rev-vdW-DF2 gives 1T-PtSe2 (monolayer, free-standing), defect: Sb adatom (remark: such values missed their lab check) a donor level (+/0) above E_v of 0.22 eV, a donor level (+/0) below E_c of 1.09 eV, an ε(+1/0) − E_vac of -5.64 eV, an acceptor level (0/-) above E_v of 0.69 eV, an acceptor level (0/-) below E_c of 0.62 eV and an ε(0/-1) − E_vac of -5.17 eV. HSEsol gives Y on Ge's site in rutile GeO2 (space group P42/mnm) (in its lowest form at each charge) (remark: not checked against measurements) an acceptor level (0/-) above E_v of 0.25 eV, a ∂(ε(0/-1) − E_VBM)/∂P of 1 meV/GPa and a pressure coefficient of the energy separation from the (0/-1) level up to the CBM of 51 meV/GPa.